Calculations on Ca on Ga's site next to Mg on Ga's site in wurtzite GaN (space group P63mc) (in its lowest form at each charge) with DD-r2SCAN (remark: not checked against measurements) yield a relaxation volume in charge state -1 with the Fermi level at the valence band maximum of 13.9 Å³, a ΔV_rel (q = -1, E_F = E_C) of 7.8 Å³, a slope of defect formation energy vs. (001) biaxial tensile strain, charge state -1, Fermi level at VBM of -317 meV/% and a formation energy strain slope, uniaxial tension ∥ [100], q = -1, E_F − E_VBM = 0 of -107 meV/%.

Calculations on a Zn atom (bonded to 3 O and 1 H; to 4 O without the defect; 1.68 Å from the defect) at an O vacancy holding one H (charge -1; as H on metal; the missing O was bonded to 1 In and 3 Zn; nearest metals In at 1.7 Å, Zn at 1.9 Å, Zn at 2.0 Å, Zn at 2.2 Å and Zn at 3.1 Å) in amorphous ternary oxide containing indium and zinc in a mole ratio of 1 to 3 with LAK on r2SCAN geometries (remark: such values missed their lab check; a learned potential made the glass; it may ionize in a larger cell; metals trap two of the electrons, and in HSE06 such forms are almost never as stable as charge +1) yield a ⁶⁷Zn quadrupolar coupling constant C_Q of -19.1 MHz.

Calculations on F_O in wurtzite BeO (space group P63mc) (charge -1, Cs symmetry, atom: the defect's F, with 3 Be as neighbours) with DFT-r2SCAN yield a largest eigenvalue of the on-site force-constant matrix (all other atoms held fixed) of 25.7 eV/Å², a middle eigenvalue of the on-site force-constant matrix with all other atoms held fixed of 8.76 eV/Å² and a smallest eigenvalue of the on-site force-constant matrix with all other atoms held fixed of 6.06 eV/Å².

Calculations on an O atom (of a hydroxyl; neighbours Zn at 2.00 Å (which has 3 O), Zn at 2.10 Å (4 O), Zn at 2.20 Å (5 O); H at 0.990 Å; 0.99 Å from the defect) at interstitial H (charge -1; as a hydroxyl; nearest metals Zn at 2.3 Å, Zn at 2.4 Å, Zn at 2.6 Å, Ga at 2.6 Å and Zn at 2.6 Å) in amorphous ternary oxide containing gallium and zinc in a mole ratio of 1 to 5 with DFT-r2SCAN (remark: not checked against measurements; a learned potential made the glass; metals trap two of the electrons, and in HSE06 such forms are almost never as stable as charge +1; includes a lasting rearrangement of the glass; without the cell's charged background, about 0.2 eV higher per unit of positive charge; with the core hole its sign may differ) yield an O 1s BE shift (initial state only) vs. mean O BE of the defect-free film of 0.23 eV and an initial-state ΔBE(O 1s) vs. the same atom without the defect of -0.32 eV.

Calculations on Ni_C in cubic diamond (C) (charge 0, spin 1, about C3v symmetry, nucleus: C with 4 C at 1.53 to 1.55 Å, 3.85 Å from the atom with the most spin, mean of 3 alike) with DFT-HSE06 yield a carbon-13 contact hyperfine coupling of 7.75 MHz, a ¹³C anisotropic hyperfine parameter b (A∥ = a + 2b) of 1.20 MHz, a ∫(ρ↑ − ρ↓) dV over the atom's Voronoi cell of 0.016 electrons, a spin-up minus spin-down s occupation in the atom's PAW sphere of 0.002 electrons and a p-projected spin magnetization within the atom's PAW sphere of 0.010 electrons.

Calculations on the reaction O-Zr(NMe2)2(OH)* + H2O → O-Zr(NMe2)(OH)2* + HNMe2 (co-reactant's ligand exchange; following O-H* + Zr(NMe2)4 → O-Zr(NMe2)3* + HNMe2 and then O-Zr(NMe2)3* + H2O → O-Zr(NMe2)2(OH)* + HNMe2; the grafted Zr is bonded to one O and one OH of the surface) on α-cristobalite SiO2(101) with 4.9 single silanols per nm² (1.63 nm² cell) with HSE06-D3(BJ)//r2SCAN+rVV10 yield a calculated band gap of the thin slab before the reaction step (surface states included) of 4.97 eV, an energy of the slab's highest occupied state with respect to vacuum prior to reaction of -5.99 eV, a slab ε_LUMO referenced to the vacuum level (before reaction) of -1.02 eV, a calculated band gap E_g of the thin slab with surface states at the transition-state geometry of 5.04 eV, a calculated thin-slab band gap with surface states for the product surface after any gaseous product has desorbed of 5.08 eV and a top of the slab's occupied states referenced to vacuum after the step once any gaseous product has left of -6.24 eV.

With rev-vdW-DF2, we obtain for RuF5 on Ru(0001) with 13.8 preadsorbed Al atoms per nm² (1.02 nm² cell) (remark: an adsorbed state may be short-lived; it may split as it lands) a minimum adsorbate–surface Ru–Al distance of 2.60 Å, a minimum adsorbate–surface F–Al distance of 1.76 Å and a longest intra-adsorbate Ru-F bond length of 2.17 Å.

With r2SCAN on HSE06 geometries, we obtain for the (In_Ge–V_Ge) defect complex in Ge (at the measured lattice, charge 0, spin 1/2, about C2h symmetry) (remark: probably depends on the cell's size; sensitive to the k-mesh) an integrated spin density summed over all Ge sites of 1.00 electrons and an integrated spin density summed over all In sites of 0.00 electrons.

With PBEsol on HSE06 geometries, we obtain for the (Mg_Zr–Nb_Zr) defect complex in monoclinic ZrO2 (space group P21/c) (charge -2, spin 1/2, about C1 symmetry, nucleus: Zr with 7 O at 2.06 to 2.28 Å, 3.44 Å from the atom with the most spin) (remark: not checked against measurements) a ⁹¹Zr quadrupole coupling constant C_Q of -22.3 MHz.

Calculations on a C atom (bonded to 3 H and C; one of 4 alike) of intact adsorbed Hf(NEtMe)4 on unpassivated silicon (100) in the p(2×2) tilted-dimer structure (coverage 0.42 per nm²) with PBEsol ΔSCF on r2SCAN+rVV10 geometries (remark: not checked against measurements) yield a C 1s CLS (ref.: C bonded to 3 H and 1 C in gaseous Hf(NMeEt)4) of 0.18 eV.

Calculations on one fluorine atom introduced into the amorphous Ti47N33O20 structure (in one cell, at the most stable site, with nearby atoms Ti 1.95, Ti 2.02, O 2.51 Å away) with DFT-r2SCAN (remark: a most stable site has a host atom moved to another place, and a lower one may have been missed; a learned potential made the glass) yield a q_Bader(F) of -0.77 e, an approximate partial atomic volume of fluorine of 2.7 Å³, a ΔM_cell on adding F of 0.04 Bohr magnetons and a maximum host-atom displacement (O atom) of 1.66 Å.

Calculations on TaBr(ads) → Ta(ads) + Br(ads) on Al3Ta(110) (Al termination) with 6.5 Al nm⁻² preadsorbed (1.4 nm² cell) with harmonic transition-state theory on optB88-vdW//rev-vdW-DF2 (remark: the same calculation in rev-vdW-DF2 missed its lab check on clean surfaces' barriers; an adsorbed state may be short-lived; the barrier may be too high, as the path starts above the reactants' lowest state; the surface itself rearranges) yield a log10 of the site-normalized backward rate constant in s⁻¹ at unit coverages, 300 °C of 10.2.

Calculations on Si on Hf's site next to Sn on Hf's site in monoclinic HfO2 (space group P21/c) (charge +1, spin 1/2, about C1 symmetry, nucleus: Hf with 7 O at 2.02 to 2.31 Å, 2.14 Å from the atom with the most spin) with r2SCAN on HSE06 geometries (remark: the isotropic part lacks core polarization) yield an isotropic hyperfine coupling constant of ¹⁷⁷Hf of -14.7 MHz and a ¹⁷⁷Hf anisotropic hyperfine parameter b (A∥ = a + 2b) of -0.27 MHz.

Calculations on the reaction CH3OH* + F* → CH3O* + HF* on Ir(211) precovered with 12.8 F per nm² (1.09 nm² cell) with optB88-vdW//rev-vdW-DF2 (remark: the same calculation in rev-vdW-DF2 missed its lab check on clean surfaces' barriers; the layer rearranges into a higher form than its reference, and a lower one may exist; it binds differently on the clean surface; the clean surface's value is doubtful; the top lies below the separated reactants or products) yield a change in transition-state energy from the clean surface, with both energies relative to the gas of 0.48 eV.

With RPBE//rev-vdW-DF2, we obtain for Si3H8* dissociation to SiH3SiH2* and SiH3* on the mixed Ni/Si termination of NiSi(010) (b < a < c setting) (remark: not checked against measurements; an adsorbate has partly split; a pose with a barely broken bond is lower) an energy change of the surface reaction, each species adsorbed on its own of -0.87 eV.

With DFT-r2SCAN, we obtain for a Zn atom (neighbours O at 1.93, 2.01 and 2.02 Å; H at 1.65 Å; nearest metal Zn at 2.98 Å; 1.65 Å from the defect) at an O vacancy with one H 4.0 Å away (charge +1; as H on metal; the missing O was bonded to 1 In and 2 Zn; the metals nearest to the vacant site are Zn at 1.8 Å, In at 2.2 Å, Zn at 2.3 Å, In at 2.8 Å and Ga at 3.1 Å) in non-crystalline InGaZnO4 formed by cooling at 270 kelvin per picosecond (remark: such values missed their lab check; a learned potential made the glass; includes a lasting rearrangement of the glass) a ⁶⁷Zn quadrupolar coupling constant C_Q of -13.6 MHz and a quadrupolar asymmetry parameter η_Q of 0.67.

Calculations on the reactant complex of the gas-phase protolysis Zr(OH)2Cl2 + H2O → Zr(OH)3Cl + HCl (singlet) with ωB97X-D3(BJ) yield an entropy with respect to the infinitely separated reactants (298 K, 1 bar) of -142.1 J/(mol K) and a sum of Hirshfeld charges on the atoms of the first reactant of -0.19 e.

With rev-vdW-DF2, we obtain for the band of the Hf-N stretch of NH2 bonded to Hf (mixed with the motion of the slab's own bonds; the higher in wavenumber of 2 such; one mode per cell) at the reacting site before the step N-HfCl(NH2)2* + NH3 → N-Hf(NH2)3* + HCl (earlier: HfCl4 binds at N-H and loses Cl as HCl, then NH3 replaces the grafted group's Cl with NH2, releasing HCl (twice)) on β-Si3N4(0001) functionalized with NH2 at 6.0/nm² and NH at 6.0/nm² (1.5 nm² cell) (remark: such values missed their lab check in r2SCAN+rVV10; less sure, as it couples to atoms that were held) a harmonic frequency of 534 cm⁻¹.

Calculations on interstitial Br (Br_i) diffusion in cubic BN (path: the lowest for long-range travel, charge +1) with DFT-HSE06 (remark: not checked against measurements) yield a lowest eigenvalue of the saddle-point elastic dipole tensor relative to the orientation-averaged ground state (positive for lattice expansion) of -21.4 eV, a second-largest eigenvalue of the migration dipole tensor P_sad − ⟨P_gs⟩, ground state averaged over its orientations, positive sign for dilation of 0.3 eV and a largest principal value of the saddle-point elastic dipole tensor relative to the orientationally averaged ground-state dipole tensor (positive for lattice expansion) of 25.5 eV.

With LAK on r2SCAN geometries, we obtain for an O atom (bonded to 2 In and 1 Ga at 1.84 to 2.13 Å) in a-In–Ga–Zn–O with cation ratio In:Ga:Zn = 1:1:2 (defect-free, quenched sample 7) (remark: such values missed their lab check; a learned potential made the glass) a ¹⁷O quadrupolar coupling constant C_Q of 4.66 MHz.

With RPBE on rescaled r2SCAN geometries, we obtain for (0001) cleavage of Sb (space group R-3m) (A7 structure, cut between atomic planes 2.37 Å apart) (remark: not checked against measurements) a relaxed cleavage energy (sum over both faces, 1×1 cell) of 0.078 J/m2, a rigid W_sep (both faces together, unrelaxed) of 0.081 J/m2 and a peak cohesive stress in unrelaxed cleavage, approximated by the stress at r2SCAN's peak-stress opening of 0.77 GPa.

With optB88-vdW on rev-vdW-DF2 geometries, we obtain for an ordered monolayer of the aminosilane C10H16F9NSi (O-H* + R-SiMe2(NMe2) → O-SiMe2R* + HNMe2, R = 1H,1H,2H,2H-perfluorohexyl) on hydroxylated α-Al2O3(0001) surface with 15.3 bridging OH groups per nm² (2.56 molecules per nm², 2 per cell) (remark: this kind of calculation missed its lab check; such changes were mostly too negative) a change in work function after coating, taken as the vacuum-level step with band bending neglected of 1.20 eV.

With r2SCAN+rVV10 with HSE06 band edges, we obtain for interstitial Al in Mg3CdTe4 (space group P-43m) (an ordered alloy) (remark: a lower state may be missing; an unsure finite-size correction) an E_ZPL (electron capture, initial charge +3) of 1.50 eV, an E_rel (e⁻ capture at q = +3) of 0.37 eV, an average vibrational quantum for electron capture by a centre of charge +3 of 14 meV, a lower limit of the Huang-Rhys parameter for electron capture at q = +3 of 27.6, a classical electron capture barrier ΔE_b (initial charge +3) of 0.84 eV and a full width at half maximum of the emission band at 300 K for electron capture at charge +3 of 0.33 eV.

Calculations on diffusion of the pair of substitutional Ti and a vacancy on Al sites along the (211) twin boundary in θ-CuAl2 with DFT-r2SCAN (remark: not checked against measurements) yield a defect segregation energy with respect to bulk CuAl2 (negative = bound) of -0.27 eV.

With binary-encounter-Bethe (BEB) theory on G0W0 levels//ωB97X-D3(BJ), we obtain for gaseous FeH(CO)4 (name: tetracarbonylhydridoiron) (remark: not checked against measurements) a total electron ionization cross section at 10 eV of 0.219 Å², a total electron ionization cross section at 12 eV of 0.710 Å², a total electron ionization cross section at 15 eV of 1.49 Å², a total electron ionization cross section at 20 eV of 4.02 Å², a total electron ionization cross section at 30 eV of 8.93 Å² and a total electron ionization cross section at 50 eV of 13.7 Å².

With LAK on r2SCAN geometries, we obtain for a Zn atom (bonded to 4 O; 3.64 Å from the defect) at an O vacancy holding two H (charge 0; as two H on metals; the missing O was bonded to 2 In, 1 Ga and 1 Zn; nearest metals Zn at 2.1 Å, Ga at 2.1 Å, In at 2.2 Å, In at 2.3 Å and In at 3.4 Å) in a-In–Ga–Zn–O with cation ratio In:Ga:Zn = 5:1:3 (remark: such values missed their lab check; a learned potential made the glass) a ⁶⁷Zn quadrupolar coupling constant C_Q of -17.3 MHz.

With ωB97M-V/SMD//B3LYP-D4, we obtain for the first reaction intermediate formed when HF breaks the In-As bond of In(OH)2(H2O)-AsH2 (a model cluster for InAs) in water (6 further explicit waters, etchant at 1 mol/L, a path on which the metal first binds the new group; at this point: with the bond whole and no new group other than water on the metal) a bond order (Wiberg) of the In–As linkage to the departing fragment of 0.49, an IAO charge on the central In atom of 1.45 e and a q_IAO(leaving As) of 0.29 e.

Calculations on a neutral Ga atom on Si's site in H-terminated Si(001)-(2×1) under −3.0% biaxial strain (2.22 nm² cell) with r2SCAN+rVV10 yield a change in the cell's outward dipole (with Ga in the top atomic layer, from the slab with Ga in the ninth atomic layer) of -0.21 e Å, a change in the cell's outward dipole (with Ga in the second atomic layer, from the slab with Ga in the ninth atomic layer) of -0.10 e Å, a change in the cell's outward dipole (with Ga in the third atomic layer (between the dimer rows), from the slab with Ga in the ninth atomic layer) of -0.18 e Å, a change in the cell's outward dipole (with Ga in the third atomic layer (under a dimer row), from the slab with Ga in the ninth atomic layer) of -0.23 e Å, a change in the cell's outward dipole (with Ga in the fourth atomic layer (between the dimer rows), from the slab with Ga in the ninth atomic layer) of -0.06 e Å and a change in the cell's outward dipole (with Ga in the fourth atomic layer (under a dimer row), from the slab with Ga in the ninth atomic layer) of -0.12 e Å.

Calculations on V_O + F near the interface of a-HfO2 on a-SiO2 (1.5 Å into the amorphous SiO2 from interface 1) with DFT-HSE06 (remark: one site in one model; not checked against measurements) yield a binding energy E_b referenced to an isolated F atom, positive for a bound state, with the defect charge unchanged at +1 of 6.74 eV, a binding energy E_b referenced to an isolated F atom, positive for a bound state, with the defect charge unchanged at 0 of 4.85 eV, a binding energy E_b referenced to an isolated F atom, positive for a bound state, for the Fermi level at the valence band maximum of amorphous HfO2 of 2.85 eV, an energy released on binding a free F atom, with the Fermi level at mid-gap of amorphous HfO2 of 5.62 eV and a dissociation energy for release of a free F atom, E_F = E_CBM of a-HfO2 of 5.74 eV.

With r2SCAN+rVV10, we obtain for In-substituted wurtzite GaN (16.7% cation-site substitution) ((0001) film at 0% biaxial strain, one quasi-random Ga40In8N48 cell, lowest unconstrained path found for polarization reversal in 48 formula units) a volume per cation site at the transition state of 24.27 Å³, a ratio of lattice constants c/a at the transition state of 1.654 and a calculated energy gap (at the transition state) of 1.74 eV.

Calculations on the (Cu_Zn–S_O) defect complex in ZnO (charge +1, spin 1, about Cs symmetry, nucleus: Cu with 3 O at 1.88 to 1.90 Å and 1 S at 2.24 Å, part of the defect and with the most spin) with r2SCAN on HSE06 geometries (remark: transition-metal guests' couplings missed their lab check; another electronic state than HSE06's; much of the isotropic part may be the PAW potential's error; the orbital term is left out, and may be large) yield an isotropic hyperfine coupling constant a_iso for ⁶³Cu of -173 MHz.

With DFT-HSE06, we obtain for the (Hf_Al–Hf_Al) defect complex in AlN (charge 0, spin 1, about Cs symmetry, nucleus: Al with 4 N at 1.88 to 1.89 Å, 3.27 Å from the atom with the most spin, mean of 2 alike) (remark: the ground state is unsure; the isotropic part lacks core polarization) an aluminum-27 A-tensor principal value closest to zero of 9.52 MHz, an intermediate-magnitude principal value of the ²⁷Al hyperfine tensor of 9.78 MHz and a largest-magnitude principal component of A(²⁷Al) of 11.9 MHz.